Simulation summary

We ran r²SCAN on BaVN2 (Cmce) and found that its shear modulus is 32 GPa and its Young's modulus is 87 GPa. We ran r2SCAN+U on Ni3TeO6 (R3) and found that its shear modulus is 87 GPa and its Young's modulus is 224 GPa. When AuIn8As7S32 (P1) is calculated with r2SCAN+rVV10, the shear modulus is 11 GPa and the Young's modulus is 29 GPa. We ran r²SCAN on Mn2VAl (Fm-3m) and found that its shear modulus is 82 GPa and its Young's modulus is 195 GPa. When CdTi6N4 (Cmcm) is calculated with GGA-PBEsol, the shear modulus is 115 GPa and the Young's modulus is 292 GPa. When Hf3SiO8 (P-43m) is calculated with r2SCAN+rVV10, the shear modulus is 103 GPa and the Young's modulus is 272 GPa. When ThUC2 (R-3m) is calculated with r²SCAN, the shear modulus is 74 GPa and the Young's modulus is 189 GPa. When Cu2PtGa (P4/mmm) is calculated with r²SCAN, the shear modulus is 51 GPa and the Young's modulus is 139 GPa. When α-ZnP2O6 (C2/c) is calculated with r2SCAN+rVV10, the shear modulus is 49 GPa and the Young's modulus is 124 GPa. When Sc4GeS2 (Cmcm) is calculated with r2SCAN+rVV10, the shear modulus is 53 GPa and the Young's modulus is 135 GPa. When NiRhAs (P4/nmm) is calculated with r²SCAN, the shear modulus is 72 GPa and the Young's modulus is 193 GPa. When Sc2InC MAX phase is calculated with r²SCAN, the shear modulus is 61 GPa and the Young's modulus is 150 GPa. When MnNi6Ge (P4/mmm) is calculated with r²SCAN, the shear modulus is 91 GPa and the Young's modulus is 238 GPa. We ran GGA-PBEsol on ScAuGe (P6_3mc) and found that its shear modulus is 52 GPa and its Young's modulus is 135 GPa. When YPd3Ga2 (P6/mmm) is calculated with r²SCAN, the shear modulus is 59 GPa and the Young's modulus is 155 GPa. We ran r²SCAN on MnRh6Zn5 (Cmmm) and found that its shear modulus is 84 GPa and its Young's modulus is 221 GPa. We ran r²SCAN on RbLaF4 (Pnma) and found that its shear modulus is 26 GPa and its Young's modulus is 67 GPa. We ran r2SCAN+U on LaCrO3 (Pnma) and found that its shear modulus is 99 GPa and its Young's modulus is 252 GPa. We ran r²SCAN on Ba4Co3O10 (Cmce) and found that its shear modulus is 46 GPa and its Young's modulus is 121 GPa. When thortveitite-type Ni2As2O7 is calculated with r2SCAN+U, the shear modulus is 55 GPa and the Young's modulus is 145 GPa. When TiNb3O6 (R-3) is calculated with r²SCAN, the shear modulus is 79 GPa and the Young's modulus is 205 GPa. When Ca6BiO8 (Fm-3m) is calculated with r²SCAN, the shear modulus is 64 GPa and the Young's modulus is 158 GPa. When Y31WAg32 (Im-3m) is calculated with r²SCAN, the shear modulus is 27 GPa and the Young's modulus is 71 GPa. When Nb3Te2 (I4/mmm) is calculated with r2SCAN+D3, the shear modulus is 35 GPa and the Young's modulus is 89 GPa.